Computed values

Compound; Space group; Case; Theory; Remark; Result
PdNiGe2; P21/m; -; PBE; -; density of states within about 0.2 eV of the Fermi level 0.379 states/eV per atom
MgAu2Al; P63/mmc; (10-10) face, t_film = 11.5 Å; r2SCAN+D3(BJ)-ATM; -; density of states within about 0.2 eV of the Fermi level 0.325 states/eV per atom
Y2AlSi2; Immm; (100) face, t_film = 6.1 Å; LDA; doubtful; density of states within about 0.2 eV of the Fermi level 0.715 states/eV per atom
FeCo3; Pmmm; (110) face, t_film = 8.0 Å; PBEsol; -; "density of states within about 0.2 eV of the Fermi level 1.075 states/eV per atom; spin polarisation near the Fermi level -63.99 %; largest spin moment on one atom 2.711 μB"
FePd; R-3m; (11-20) face, t_film = 5.4 Å; PBE; -; density of states within about 0.2 eV of the Fermi level 0.879 states/eV per atom
CoGe2; P-3m1; -; AM05; -; "density of states within about 0.2 eV of the Fermi level 0.712 states/eV per atom; largest spin moment on one atom 0.000 μB"
L11 PtCu; -; (11-20) face, t_film = 6.8 Å; PBEsol; -; density of states within about 0.2 eV of the Fermi level 0.650 states/eV per atom
AuCu3-type LaSn3; -; -; PW91; doubtful; "density of states within about 0.2 eV of the Fermi level 0.533 states/eV per atom; mean Fermi velocity 6.808 10⁵ m/s"
AgCoAl; I4mm; (110) surface, 12.2 Å film; r2SCAN; -; density of states within about 0.2 eV of the Fermi level 0.506 states/eV per atom
PtPd2; I4/mmm; -; PBEsol; -; "density of states within about 0.2 eV of the Fermi level 2.101 states/eV per atom; mean Fermi velocity 2.878 10⁵ m/s"
IrRh2Al3; C2/m; (001) face, t_film = 12.6 Å; PBE; -; density of states within about 0.2 eV of the Fermi level 0.286 states/eV per atom
FeNiB2; Pmn21; (100) face, t_film = 6.1 Å; r2SCAN; doubtful; density of states within about 0.2 eV of the Fermi level 0.434 states/eV per atom